SevenNet-0 (machine-learned potential) run on BiO6PbSrTa (Amm2), Amm2-ordered, unlike-pair fraction 0% finished: energy relative to the Amm2 order with 100% unlike pairs = -6.136 meV/atom